Calculated properties

We ran HSE06 band edges on the r2SCAN+rVV10 line-up on a short-circuited SrVO3/BaTiO3/SrVO3 (001) capacitor with a tetragonal P4mm film and SrO-terminated electrodes (17 cation-containing layers, TiO2 facing the electrodes, cubic SrVO3 perovskite strained into registry with the film, atomically abrupt, monodomain) (remark: this method missed its lab check; sensitive to spin; carriers spilled into the film in r2SCAN+rVV10, so barriers and fields reflect a pinned band edge, not the interface) and found that its conduction-band offset from the electrode Fermi level (P away from the interface) is 0.74 eV, its electron injection barrier at the electrode to which the polarization points is 0.14 eV, its hole injection barrier at the electrode from which the polarization points away is 2.58 eV and its p-type SBH (polarization into the interface) is 3.18 eV.
We ran LDA on r2SCAN+rVV10 geometries on a shorted capacitor of wurtzite Al0.67Sc0.33N (0001) between Ti-ended TiN(111) electrodes (8 cation planes thick, ordered alloy with zigzag chains of the rarer cation, at -2% biaxial strain, rock-salt TiN strained to fit the film, abrupt single-domain model) (remark: the same calculation in HSE06 missed its lab check; the electrode is strained by up to 7.5%) and found that its conduction-band offset from the electrode Fermi level (P away from the interface) is 0.70 eV, its electron injection barrier at the electrode to which the polarization points is 1.75 eV, its hole injection barrier at the electrode from which the polarization points away is 2.40 eV and its p-type SBH (polarization into the interface) is 1.35 eV.
When a short-circuited Nb(110)/HfO2(001)/Nb(110) capacitor with a polar Pca2_1 film (8 cation layers in the film, Nb (bcc, Im-3m) strained to the film's in-plane lattice, sharp-interface monodomain model, P defined with respect to cubic fluorite) is calculated with HSE06 band edges on the r2SCAN+rVV10 line-up (remark: this method missed its lab check), the conduction-band offset from the electrode Fermi level (P away from the interface) is 1.97 eV, the electron injection barrier at the electrode to which the polarization points is 2.21 eV, the hole injection barrier at the electrode from which the polarization points away is 4.20 eV and the p-type SBH (polarization into the interface) is 3.96 eV.
When a ferroelectric o-phase (Pca21) ZrO2 (111) layer between two grounded N-terminated WN (0001) contacts (film: 6 cation layers, single domain, electrodes: NiAs-type WN strained to film, interfaces: abrupt, polarization reference: cubic fluorite) is calculated with RPBE on r2SCAN+rVV10 geometries (remark: the same calculation in HSE06 missed its lab check; an electrode reconstructed), the conduction-band offset from the electrode Fermi level (P away from the interface) is 3.23 eV, the electron injection barrier at the electrode to which the polarization points is 2.39 eV, the hole injection barrier at the electrode from which the polarization points away is 0.60 eV and the p-type SBH (polarization into the interface) is 1.44 eV.
When an MFM capacitor at 0 V (ferroelectric: Pca21 ZrO2 (001), both electrodes: Ni-terminated NiSi2 (001)) (8 cation layers thick, fluorite-type NiSi2 strained to match the film, abrupt interfaces, single domain, polarization relative to cubic fluorite) is calculated with PBEsol on r2SCAN+rVV10 geometries (remark: the same calculation in HSE06 missed its lab check; the electrode is strained by up to 5.8%), the conduction-band offset from the electrode Fermi level (P away from the interface) is 2.07 eV, the electron injection barrier at the electrode to which the polarization points is 2.22 eV, the hole injection barrier at the electrode from which the polarization points away is 1.75 eV and the p-type SBH (polarization into the interface) is 1.60 eV.
We ran HSE06 band edges on the r2SCAN+rVV10 line-up on a slab of hexagonal wurtzite Al0.67Sc0.33N(0001) in contact on both sides with the B-terminated surface of short-circuited TiB2(0001) electrodes (8-cation-plane alloy film, zigzag-chain minority-cation order, AlB2-type TiB2 strained to match, abrupt contacts, single-domain state) (remark: this method missed its lab check; the electrode is strained by up to 6.8%; an electrode reconstructed) and found that its conduction-band offset from the electrode Fermi level (P away from the interface) is 1.61 eV, its electron injection barrier at the electrode to which the polarization points is 3.05 eV, its hole injection barrier at the electrode from which the polarization points away is 2.81 eV and its p-type SBH (polarization into the interface) is 1.37 eV.
We ran PBEsol with a finer k-mesh on r2SCAN+rVV10 geometries on a short-circuited metal-insulator-metal stack of hexagonal wurtzite AlN(0001) with IrO2-terminated SrIrO3(001) on both sides (8 cation planes thick, cubic perovskite SrIrO3 strained to fit the film, single domain) (remark: the same calculation in HSE06 missed its lab check; an electrode reconstructed; an interface reacted) and found that its conduction-band offset from the electrode Fermi level (P away from the interface) is 2.84 eV, its electron injection barrier at the electrode to which the polarization points is 2.39 eV, its hole injection barrier at the electrode from which the polarization points away is 1.36 eV and its p-type SBH (polarization into the interface) is 1.81 eV.
We ran LDA on r2SCAN+rVV10 geometries on a wurtzite-phase GaN(0001) layer between two rhodium (111) contacts held at the same potential (monodomain ferroelectric 8 cation layers thick, fcc Rh constrained to its in-plane lattice, abrupt interfaces) (remark: the same calculation in HSE06 missed its lab check; in GaN, electron barriers came out too high and hole barriers too low) and found that its conduction-band offset from the electrode Fermi level (P away from the interface) is 1.04 eV, its electron injection barrier at the electrode to which the polarization points is 1.20 eV, its hole injection barrier at the electrode from which the polarization points away is 0.93 eV and its p-type SBH (polarization into the interface) is 0.76 eV.
When a shorted capacitor of polar (Pca21) Hf0.5Zr0.5O2 (001) between Nb-ended NbN(111) electrodes (8 cation planes thick, ordered alloy, rock-salt NbN strained to fit the film, abrupt single-domain model, polarization counted from cubic fluorite) is calculated with PBEsol with a finer k-mesh on r2SCAN+rVV10 geometries (remark: the same calculation in HSE06 missed its lab check; an electrode reconstructed; a band edge may be pinned at the Fermi level), the conduction-band offset from the electrode Fermi level (P away from the interface) is 0.79 eV, the electron injection barrier at the electrode to which the polarization points is 0.30 eV, the hole injection barrier at the electrode from which the polarization points away is 3.23 eV and the p-type SBH (polarization into the interface) is 3.72 eV.
We ran RPBE on r2SCAN+rVV10 geometries on a shorted capacitor of wurtzite Al0.67Sc0.33N (0001) between Ir-ended IrAl(001) electrodes (8 cation planes thick, ordered alloy with zigzag chains of the rarer cation, CsCl-type IrAl strained to fit the film, abrupt single-domain model) (remark: the same calculation in HSE06 missed its lab check; the electrode is strained by up to 5.7%) and found that its conduction-band offset from the electrode Fermi level (P away from the interface) is 1.52 eV, its electron injection barrier at the electrode to which the polarization points is 1.11 eV, its hole injection barrier at the electrode from which the polarization points away is 1.32 eV and its p-type SBH (polarization into the interface) is 1.73 eV.
When a short-circuited Mo(110)/Hf0.5Zr0.5O2(001)/Mo(110) capacitor with a polar Pca2_1 film (8 cation planes thick, ordered alloy, bcc Mo strained to fit the film, abrupt single-domain model, polarization counted from cubic fluorite, with 1/2 O removed and 1/2 N added for each outermost cation at its top interface, polarized away from the top interface) is calculated with PBEsol on r2SCAN+rVV10 geometries (remark: the same calculation in HSE06 missed its lab check), the conduction-band offset from the electrode Fermi level (P away from the interface) is 1.28 eV, the electron injection barrier at the electrode to which the polarization points is 1.20 eV, the hole injection barrier at the electrode from which the polarization points away is 2.76 eV and the p-type SBH (polarization into the interface) is 2.84 eV.
We ran PBEsol with a finer k-mesh on r2SCAN+rVV10 geometries on an MFM capacitor at 0 V (ferroelectric: Pca21 HfO2 (001), both electrodes: Si-terminated CoSi2 (001)) (8 cation layers thick, fluorite-type CoSi2 strained to match the film, abrupt interfaces, single domain, polarization relative to cubic fluorite) (remark: the same calculation in HSE06 missed its lab check; the electrode is strained by up to 5.6%) and found that its conduction-band offset from the electrode Fermi level (P away from the interface) is 1.59 eV, its electron injection barrier at the electrode to which the polarization points is 1.52 eV, its hole injection barrier at the electrode from which the polarization points away is 2.77 eV and its p-type SBH (polarization into the interface) is 2.84 eV.
We ran r2SCAN+rVV10 on a shorted metal/Al0.67Sc0.33N/metal structure ((0001)-oriented wurtzite film, Ru(0001) electrodes) (t = 8 cation layers, cation-ordered alloy (minority species in zigzag chains), Ru (hcp) lattice-matched to the film by straining the metal, abrupt monodomain model) (remark: the same calculation in HSE06 missed its lab check) and found that its conduction-band offset from the electrode Fermi level (P away from the interface) is 1.45 eV, its electron injection barrier at the electrode to which the polarization points is 1.74 eV, its hole injection barrier at the electrode from which the polarization points away is 1.89 eV and its p-type SBH (polarization into the interface) is 1.60 eV.
When a short-circuited Pd(001)/PbTiO3(001)/Pd(001) capacitor with a tetragonal P4mm film (17 cation planes thick, ending in PbO, fcc Pd strained to fit the film, abrupt single-domain model) is calculated with PBEsol on r2SCAN+rVV10 geometries (remark: the same calculation in HSE06 missed its lab check), the conduction-band offset from the electrode Fermi level (P away from the interface) is 1.24 eV, the electron injection barrier at the electrode to which the polarization points is 0.54 eV, the hole injection barrier at the electrode from which the polarization points away is 0.43 eV and the p-type SBH (polarization into the interface) is 1.13 eV.
When a wurtzite-phase AlN(0001) layer between two molybdenum (110) contacts held at the same potential (12 cation layers thick, bcc Mo strained to match the film, abrupt interfaces, single domain) is calculated with PBEsol on r2SCAN+rVV10 geometries (remark: the same calculation in HSE06 missed its lab check), the conduction-band offset from the electrode Fermi level (P away from the interface) is 1.86 eV, the electron injection barrier at the electrode to which the polarization points is 2.45 eV, the hole injection barrier at the electrode from which the polarization points away is 2.37 eV and the p-type SBH (polarization into the interface) is 1.78 eV.
We ran PBEsol with a finer k-mesh on r2SCAN+rVV10 geometries on a shorted capacitor of polar (Pca21) HfO2 (001) between RhAl(110) electrodes (8 cation planes thick, CsCl-type RhAl strained to fit the film, abrupt single-domain model, polarization counted from cubic fluorite) (remark: the same calculation in HSE06 missed its lab check) and found that its conduction-band offset from the electrode Fermi level (P away from the interface) is 1.81 eV, its electron injection barrier at the electrode to which the polarization points is 2.10 eV, its hole injection barrier at the electrode from which the polarization points away is 2.61 eV and its p-type SBH (polarization into the interface) is 2.32 eV.
We ran PBEsol on r2SCAN+rVV10 geometries on a ferroelectric o-phase (Pca21) Hf0.5Zr0.5O2 (001) layer between two grounded Ta-terminated TaN (111) contacts (thickness: 6 cation planes, alloy: ordered, electrodes: TaN (B1) strained to the film, model: abrupt single-domain, P reference: cubic fluorite) (remark: the same calculation in HSE06 missed its lab check; the film is so thin that its interfaces distort its middle; an electrode reconstructed) and found that its conduction-band offset from the electrode Fermi level (P away from the interface) is 0.88 eV, its electron injection barrier at the electrode to which the polarization points is 1.40 eV, its hole injection barrier at the electrode from which the polarization points away is 3.22 eV and its p-type SBH (polarization into the interface) is 2.70 eV.
We ran LDA on r2SCAN+rVV10 geometries on a wurtzite-phase AlN(0001) layer between two aluminum (111) contacts held at the same potential (monodomain ferroelectric 8 cation layers thick, fcc Al constrained to its in-plane lattice, abrupt interfaces) (remark: the same calculation in HSE06 missed its lab check; an electrode reconstructed) and found that its conduction-band offset from the electrode Fermi level (P away from the interface) is 1.90 eV, its electron injection barrier at the electrode to which the polarization points is 1.97 eV, its hole injection barrier at the electrode from which the polarization points away is 2.42 eV and its p-type SBH (polarization into the interface) is 2.36 eV.
When a wurtzite-phase ZnO(0001) layer between two iridium (111) contacts held at the same potential (monodomain ferroelectric 8 cation layers thick, fcc Ir constrained to its in-plane lattice, abrupt interfaces) is calculated with r2SCAN+rVV10 (remark: the same calculation in HSE06 missed its lab check; carriers spilled into the film in r2SCAN+rVV10, so barriers and fields reflect a pinned band edge, not the interface), the conduction-band offset from the electrode Fermi level (P away from the interface) is -0.47 eV, the electron injection barrier at the electrode to which the polarization points is 0.47 eV, the hole injection barrier at the electrode from which the polarization points away is 1.65 eV and the p-type SBH (polarization into the interface) is 0.71 eV.
We ran PBEsol on r2SCAN+rVV10 geometries on a short-circuited Ru(0001)/Hf0.5Zr0.5O2(111)/Ru(0001) capacitor with a polar Pca2_1 film (6 cation planes thick, ordered alloy, hcp Ru strained to fit the film, abrupt single-domain model, polarization counted from cubic fluorite, with 1/2 O added and 1/2 H added for each outermost cation at its top interface, polarized toward the top interface) (remark: the same calculation in HSE06 missed its lab check; the film became distorted at an interface) and found that its conduction-band offset from the electrode Fermi level (P away from the interface) is 1.71 eV, its electron injection barrier at the electrode to which the polarization points is 2.28 eV, its hole injection barrier at the electrode from which the polarization points away is 2.37 eV and its p-type SBH (polarization into the interface) is 1.80 eV.
When a ferroelectric o-phase (Pca21) Hf0.5Zr0.5O2 (001) layer between two grounded Ti-terminated TiN (111) contacts (single-domain ordered alloy with 8 cation layers, abrupt contacts to rock-salt TiN strained to the film's lattice, zero of polarization at cubic fluorite, polarized away from the top contact, where 1/2 N is added per outermost cation) is calculated with spin-polarized r2SCAN+rVV10 on geometries relaxed without spin (remark: the same calculation in HSE06 missed its lab check; the film became distorted at an interface), the conduction-band offset from the electrode Fermi level (P away from the interface) is 1.10 eV, the electron injection barrier at the electrode to which the polarization points is 0.48 eV, the hole injection barrier at the electrode from which the polarization points away is 3.48 eV and the p-type SBH (polarization into the interface) is 4.09 eV.
We ran PBEsol on r2SCAN+rVV10 geometries on a shorted capacitor of polar (Pca21) ZrO2 (001) between NiO2-ended LaNiO3(001) electrodes (8 cation planes thick, cubic perovskite LaNiO3 strained to fit the film, abrupt single-domain model, polarization counted from cubic fluorite) (remark: the same calculation in HSE06 missed its lab check; the electrode is strained by up to 5.7%; an electrode reconstructed; carriers spilled into the film in r2SCAN+rVV10, so barriers and fields reflect a pinned band edge, not the interface) and found that its conduction-band offset from the electrode Fermi level (P away from the interface) is 3.82 eV, its electron injection barrier at the electrode to which the polarization points is 3.58 eV, its hole injection barrier at the electrode from which the polarization points away is 0.03 eV and its p-type SBH (polarization into the interface) is 0.27 eV.
We ran LDA on r2SCAN+rVV10 geometries on a slab of hexagonal wurtzite AlN(0001) in contact on both sides with the Ti-terminated surface of short-circuited TiB2(0001) electrodes (thickness = 8 cation planes, misfit strain applied to the AlB2-type TiB2 electrodes, abrupt interfaces and a single domain assumed) (remark: the same calculation in HSE06 missed its lab check) and found that its conduction-band offset from the electrode Fermi level (P away from the interface) is 0.49 eV, its electron injection barrier at the electrode to which the polarization points is 2.33 eV, its hole injection barrier at the electrode from which the polarization points away is 3.88 eV and its p-type SBH (polarization into the interface) is 2.04 eV.
When a short-circuited SrVO3/KNbO3/SrVO3 (001) capacitor with a tetragonal P4mm film and SrO-terminated electrodes (17 cation-containing layers, NbO2 facing the electrodes, cubic SrVO3 perovskite strained into registry with the film, atomically abrupt, monodomain) is calculated with RPBE on r2SCAN+rVV10 geometries (remark: the same calculation in HSE06 missed its lab check; sensitive to the k-mesh; carriers spilled into the film in r2SCAN+rVV10, so barriers and fields reflect a pinned band edge, not the interface), the conduction-band offset from the electrode Fermi level (P away from the interface) is -0.27 eV, the electron injection barrier at the electrode to which the polarization points is -0.39 eV, the hole injection barrier at the electrode from which the polarization points away is 1.90 eV and the p-type SBH (polarization into the interface) is 2.03 eV.